DFT results

## the gas-phase protolysis Ga(C2H5)3 + CH3OH → Ga(C2H5)2(CH3O) + C2H6
transition-state theory with Eckart tunneling on PW6B95-D3(BJ)//ωB97X-D3(BJ) results
remark: the same calculation in ωB97M-V missed its lab check on rates
log10 of the rate constant in cm³ molecule⁻¹ s⁻¹ (100 °C, high-pressure limit): -19.1
log10 of the rate constant in cm³ molecule⁻¹ s⁻¹ (200 °C, high-pressure limit): -18.2
log10 of the rate constant in cm³ molecule⁻¹ s⁻¹ (300 °C, high-pressure limit): -17.6
log10 of the rate constant in cm³ molecule⁻¹ s⁻¹ (400 °C, high-pressure limit): -17.1

## gas-phase conversion of Nb(CH<sub>3</sub>)<sub>3</sub>Cl<sub>2</sub> to Nb(CH<sub>3</sub>)<sub>2</sub>Cl<sub>3</sub> via protonolysis by HCl with release of CH<sub>4</sub>
transition-state theory with Eckart tunneling on CCSD(T)//ωB97X-D3(BJ) results
remark: the same calculation in ωB97M-V missed its lab check on rates; its basis overbinds saddles with such heavy atoms, so the barrier is probably too low
log10 of the rate constant in cm³ molecule⁻¹ s⁻¹ (100 °C, high-pressure limit): -19.1
log10 of the rate constant in cm³ molecule⁻¹ s⁻¹ (200 °C, high-pressure limit): -17.9
log10 of the rate constant in cm³ molecule⁻¹ s⁻¹ (300 °C, high-pressure limit): -17.0
log10 of the rate constant in cm³ molecule⁻¹ s⁻¹ (400 °C, high-pressure limit): -16.4

## gas-phase silylation Rh(acac)(cod) + SiH4 → Rh(SiH3)(cod) + Hacac, Hacac: acetylacetone (enol), acac: acetylacetonate, cod: 1,5-cyclooctadiene
transition-state theory with Eckart tunneling on PW6B95-D3(BJ)//ωB97X-D3(BJ) results
remark: not checked against measurements
log10 of the rate constant in cm³ molecule⁻¹ s⁻¹ (100 °C, high-pressure limit): -27.6
log10 of the rate constant in cm³ molecule⁻¹ s⁻¹ (200 °C, high-pressure limit): -24.4
log10 of the rate constant in cm³ molecule⁻¹ s⁻¹ (300 °C, high-pressure limit): -22.3
log10 of the rate constant in cm³ molecule⁻¹ s⁻¹ (400 °C, high-pressure limit): -20.7

## the gas-phase ligand exchange Zn(CH3)2 + Zn(C2H5)2 → Zn(C2H5)(CH3) + Zn(C2H5)(CH3)
transition-state theory with Eckart tunneling on ωB97M-V//ωB97X-D3(BJ) results
remark: not checked against measurements
log10 of the rate constant in cm³ molecule⁻¹ s⁻¹ (100 °C, high-pressure limit): -16.9
log10 of the rate constant in cm³ molecule⁻¹ s⁻¹ (200 °C, high-pressure limit): -16.4
log10 of the rate constant in cm³ molecule⁻¹ s⁻¹ (300 °C, high-pressure limit): -16.1
log10 of the rate constant in cm³ molecule⁻¹ s⁻¹ (400 °C, high-pressure limit): -15.8

## the gas-phase reaction CH3CH2OH + cyclo[CH2SiH2CH2SiH2] → CH3CH2OSiH2CH2SiH2CH3, second reactant: a molecular model of a carbosilane ring of two Si; surface modeled: a low-k organosilicate
transition-state theory with Eckart tunneling on CCSD(T)//ωB97X-D3(BJ) results
remark: not checked against measurements
log10 of the rate constant in cm³ molecule⁻¹ s⁻¹ (100 °C, high-pressure limit): -30.1
log10 of the rate constant in cm³ molecule⁻¹ s⁻¹ (200 °C, high-pressure limit): -26.8
log10 of the rate constant in cm³ molecule⁻¹ s⁻¹ (300 °C, high-pressure limit): -24.6
log10 of the rate constant in cm³ molecule⁻¹ s⁻¹ (400 °C, high-pressure limit): -23.1

## gas-phase reaction between SiHCl<sub>3</sub> and atomic Cl yielding SiCl<sub>3</sub> and HCl by abstraction
transition-state theory with Eckart tunneling on PBE0-D3(BJ)//ωB97X-D3(BJ) results
remark: overstated, as the saddle lies below the reactants
log10 of the rate constant in cm³ molecule⁻¹ s⁻¹ (100 °C, high-pressure limit): -10.9
log10 of the rate constant in cm³ molecule⁻¹ s⁻¹ (200 °C, high-pressure limit): -10.9
log10 of the rate constant in cm³ molecule⁻¹ s⁻¹ (300 °C, high-pressure limit): -11.0
log10 of the rate constant in cm³ molecule⁻¹ s⁻¹ (400 °C, high-pressure limit): -11.0